Compound; Case; Theory; Remark; Result
gas-phase reaction Ti(C5Me5)(OtBu)3 → Ti(C5Me5)(OtBu)2 + OtBu; -; a collision-limit estimate on ωB97M-V//PBE0-D3(BJ); not checked against measurements; "maximum possible log10 k∞ at 200 °C, k∞ in s⁻¹ -17.7; maximum possible log10 k∞ at 300 °C, k∞ in s⁻¹ -11.0; maximum possible log10 k∞ at 400 °C, k∞ in s⁻¹ -6.2"
the reaction Co(acac)3(g) + SiCl4(g) + 7/2 H2(g) → CoSi(s) + 6 C2H4(g) + 3 CO2(g) + 4 HCl(g); acac: acetylacetonate; r2SCAN+rVV10//rev-vdW-DF2; this method missed its lab check, putting depositions too far uphill; "ZPE-uncorrected reaction energy (electronic energies only) 7.11 eV; reaction free energy ΔG(T = 200 °C, p_i = 1 bar for each gas) 0.93 eV; reaction free energy ΔG(T = 300 °C, p_i = 1 bar for each gas) -0.29 eV; reaction free energy ΔG(T = 400 °C, p_i = 1 bar for each gas) -1.49 eV"
diamond (C); lattice vacancy, most stable geometry for each charge state; HSE06; -; "relaxation volume of the defect with charge +1, electron chemical potential at the VBM 0.7 Å3; trace of the relaxation volume tensor for q = +1, E_F at the CBM 1.5 Å3; lower bound over defect orientations of the formation energy change per unit tensile biaxial strain in the (001) plane, charge +1, Fermi level at VBM -71 meV/%; largest (most positive) strain derivative of the formation energy among defect orientations, (001) biaxial tension, charge state +1, Fermi level at the valence band maximum -15 meV/%; minimum ∂E_form/∂ε over orientations, uniaxial tension along [110] with lateral relaxation, charge state +1, Fermi level at E_v -77 meV/%; maximum strain derivative of the defect formation energy over orientations, uniaxial tension along [110], charge state +1, Fermi level at the VBM 6 meV/%"
perovskite SrZrO3; (110) film at -2% biaxial strain, space group Pnma; r2SCAN+rVV10; not checked against measurements; "strain energy referenced to the fully relaxed, stress-free cell 44.3 meV per formula unit; average in-plane stress (tensile positive) -5.9 GPa"
Co replacing Si at a (110) twin boundary in NiSi (MnP-type); 1.47 at/nm² of solute; LDA + Landauer transport; "the same calculation in r2SCAN missed its lab check on pure metals' clean boundaries; the functionals differ widely on the added resistance; what a magnetic solute adds depends strongly on the functional; may not be converged"; "spin-up RA product 2.54 fΩ m²; RA_↓ 3.15 fΩ m²"
Sn on In's site with added H near the interface of amorphous HfO2 on amorphous In2O3; 3.0 Å into the amorphous In2O3 from interface 1; HSE06; one site in one model; integrated spin density in charge state +2 0.00 μB
HfF4(100); reaction Hf* + 4 F* + 2 PMe3(g) → Hf vacancy + HfF4(PMe3)2(g) at a top Hf atom (originally bonded to 6 F), 1.52 nm² cell; ωB97M-V//r2SCAN+rVV10; not checked against measurements; overall energy of reaction per atom etched 1.99 eV
an adlayer of SiF on Mo(111); 1.2 nm² cell; r2SCAN+rVV10//rev-vdW-DF2; -; "ΔE_f per adsorbate at θ = 0.8 nm⁻² (ref. HF(g), SiH₄(g), H₂(g)) -3.10 eV; ΔE_f per adsorbate at θ = 2.5 nm⁻² (ref. HF(g), SiH₄(g), H₂(g)) -3.11 eV; ΔE_f per adsorbate at θ = 5.8 nm⁻² (ref. HF(g), SiH₄(g), H₂(g)) -3.10 eV; ΔE_f per adsorbate at θ = 8.3 nm⁻² (ref. HF(g), SiH₄(g), H₂(g)) -2.98 eV; ΔE_f per adsorbate at θ = 10.0 nm⁻² (ref. HF(g), SiH₄(g), H₂(g)) -2.79 eV; ΔE_f per adsorbate at θ = 11.6 nm⁻² (ref. HF(g), SiH₄(g), H₂(g)) -2.64 eV"